Computed values

r2SCAN run on trigonal Ta₅VC₃ (tantalum vanadium carbide) (space group P3m1), point defect Va_Ta× (site 2 of 5), supercell size: 36 atoms, reference: pure elements finished: defect formation energy = 5.25 eV
WC run on monoclinic AsFHfO₄ (space group C2/m), point defect Vac_F×, supercell size: 28 atoms, reference: pure elements (remark: doubtful: it includes the strain energy of another functional's geometry) finished: defect formation energy = 4.40 eV
HSE06 run on monoclinic Al₃N₂P (space group Cm), point defect P_Al× (site 5 of 6), supercell size: 36 atoms, reference: pure elements (remark: doubtful: it includes the strain energy of another functional's geometry) finished: defect formation energy = 4.11 eV
r2SCAN run on orthorhombic ordered Cd₀.₁₂₅Hg₀.₃₇₅Zn₀.₅Te (space group Pmm2), point defect Vac_Te× (next to 1 Cd, 2 Hg and 1 Zn), supercell size: 32 atoms, reference: pure elements finished: defect formation energy = 2.09 eV